Simulation summary

We ran AM05+SOC on SnGe4Pb7 (space group P3m1, trigonal) and found that its density of states within about 0.4 eV of the Fermi energy is 0.546 states/eV per atom.